1. O vacancy near the interfaces of HfO2 over SiO2 on Si(110), 0.6 Å into the amorphous SiO2 from interface 2, the first interface of SiO2 with HfO2, at a site bonded to 2 Hf + 1 Si: HISS (remark: one site in one model; not converged with the cell's size; the same calculation in HSE06 missed its lab check) thermodynamic charge-state transition energy (+2/0) from the top of the silicon valence band 1.22 eV
2. transfer of one H atom from adsorbed cyclo[CH2CH2CH2CH2CH] to the surface, giving cyclo[CH2CH2CH2CHCH]*, on the aluminum-terminated (110) facet of Al3Ta: optB88-vdW//rev-vdW-DF2 (remark: not checked against measurements) energy of reaction with all species adsorbed separately 0.69 eV
3. α-quartz SiO2, H(i) defect, at the chemical-potential limit giving the lowest formation energy, Δμ(H) = -0.71 eV (elemental reference): r2SCAN with HSE06 band edges (remark: not checked against measurements) defect formation energy at the valence band maximum (q = +1) -2.13 eV, defect formation energy at the valence band maximum (q = 0) 3.27 eV, defect formation energy at the valence band maximum (q = -1) 8.07 eV, formation energy (E_F = E_g/2) 1.77 eV
4. ZnEt2 adsorbed on Ge(100)-(2×1), with one OH and one H on each dimer, and every OH on the same side of the row, adsorbed without dissociation, 0.78/nm²: HSE06-D3//r2SCAN+rVV10 (remark: not checked against measurements; at best metastable, as a reacted form is lower in r2SCAN+rVV10) ΔE_ads (negative means binding) -0.83 eV